With PBEsol ΔSCF on r2SCAN+rVV10 geometries, we obtain for a surface Ru atom (bonded to 6 Al and 4 Ru, and to N of the adsorbate; 0.2 Å above the adsorbate-free surface's top heavy atom) beside intact adsorbed tBuNH2 on clean RuAl(110) surface (at a coverage of 1.00/nm²) (remark: its lab check passed, but had no case like this) a Ru 3d5/2 chemical shift referenced to the substrate's own Ru 3d5/2 line of 0.19 eV.